First-principles data

Ti₂MoAl₃ (Cmmm, #65), (100) facet, 6.1 Å thick film by DFT (r2SCAN) -> mean nearest-neighbour (NN) spacing 2.670 angstrom, geometric slab thickness excluding atomic radii 4.100 angstrom, shortest interatomic distance 2.592 angstrom
Fe₅Pt₂Ni (Pbam, #55), neutral vacant Ni site, 32-atom supercell, referenced to the pure elements by DFT (PBEsol) -> formation enthalpy 1.96 eV